Formula	Space group	System	Functional	Remark	Result
tetragonal ditantalum silicide	I4/mcm, No. 140	freestanding NW (wire axis ∥ [001], D = 0.64 nm), 10 atoms per unit cell, composition Ta6Si4, T = 300 K, transport along the wire axis	PBEsol on rescaled r²SCAN geometries	not checked against measurements; functionals differ widely on its moments; gapped, so only thermal carriers conduct and the value is very unsure	ballistic conductance G_b 0.342 G₀; Sharvin conductance per unit cross section G_Sh/A 0.0844 ×10¹⁵ S/m²; ballistic conductance per area normalized to the bulk value 0.168; σ/σ_bulk (same constant τ) 0.0588; proportion of the ballistic conductance G_bal in the spin channel with the higher transmission 50 %
hexagonal tantalum disilicide	P6_222, No. 180	freestanding NW (wire axis ∥ [0001], D = 0.47 nm), 8 atoms per unit cell, composition Ta3Si5, T = 300 K, transport along the wire axis	PBEsol on rescaled r²SCAN geometries	not checked against measurements	ballistic conductance G_b 1.98 G₀; Sharvin conductance per unit cross section G_Sh/A 0.877 ×10¹⁵ S/m²; ballistic conductance per area normalized to the bulk value 2.55; σ/σ_bulk (same constant τ) 1.57